First-principles data

rhombohedral Ca2BiI (#166) | DFT (r2SCAN) | unit-cell parameter a 4.690 Å | lattice parameter c 22.70 Å
monoclinic La2PtGa (#11), neutral interstitial nitrogen, 32-site supercell, all Δμ = 0 relative to the elemental phases | DFT (r2SCAN) | defect formation enthalpy ΔH_f -1.62 eV
monoclinic Hf4SnSe9Te (#8) | HSE06+D3 | average layer-to-layer distance 6.424 Å
monoclinic Cu4Al2InGaO8 (#12) | r²SCAN+D3(BJ) (remark: doubtful: it includes the strain energy of another functional's geometry) | mixing energy relative to Cu2AlGaO4 and Cu2AlInO4 in the P2/m structure 15.63 meV per atom
orthorhombic In5GaP5As (#25), neutral phosphorus monovacancy (site 4 of 5), 24-atom supercell | DD-RSH-CAM (remark: doubtful: the run may have ended in a false, metastable or unconverged electronic or spin state) | calculated widest gap in the density of states around E_F 0.473 eV | M_tot per cell 0.250 μB | highest spin moment of any atom 0.040 μB
tetragonal CaAg3In (#107) | HISS+SOC | mean density of states in a window of roughly ±0.2 eV centred on E_F 0.339 states/eV per atom
Zr2Ge3SiN8 (R3m), Sb substituting for Si, 1 in 4 | DFT (r2SCAN) | calculated widest gap in the density of states around E_F 0.637 eV | calculated ε(lowest unoccupied) − ε(highest occupied) 0.049 eV
cubic TaTcIrAl (#216), (110) surface plane, 10.9 Å thin film | DFT (PBEsol) | mean density of states in a window of roughly ±0.2 eV centred on E_F 0.498 states/eV per atom
ScAlGe, (100) surface slab, ~8 Å thick, indexed on the ordered crystal's axes, outermost Al replaced by Tl | WC | mean density of states in a window of roughly ±0.2 eV centred on E_F 0.521 states/eV per atom
rhombohedral Y2Rh3Ge (#166) | DFT (PBEsol) | mean density of states in a window of roughly ±0.4 eV centred on E_F 0.533 states/eV per atom
monoclinic BeTlBr3 (#12) | DFT (PBEsol) | speed of sound (shear waves, polycrystal) 1.048 km/s | Debye temperature Θ_D from the average sound velocity 114.0 K
SnSi6C2Ge5 (P1), neutral C vacancy (next to 3 Si and 1 Sn), 28-atom cell, from the pure elements | PET-MAD-S 1.6 (machine-learned potential) | defect formation enthalpy ΔH_f -0.53 eV
tetragonal PtPd3Au2 (#123) | MACE-MPA-0 (machine-learned potential) | V/N 16.3 Å³/atom
Mg7Sc (I4/mmm), neutral Mg-on-Sc antisite, 72-atom cell | DFT (r2SCAN) | average displacement of first-nearest-neighbor atoms away from the defect site 0.006 Å | maximum host-atom displacement 0.049 Å
Ca4RhPd3 (P4/mmm) | LAK | mean density of states in a window of roughly ±0.4 eV centred on E_F 0.366 states/eV per atom
orthorhombic SrAg2GeS4 (#31) | DFT (r2SCAN) | formation enthalpy -0.86 eV atom⁻¹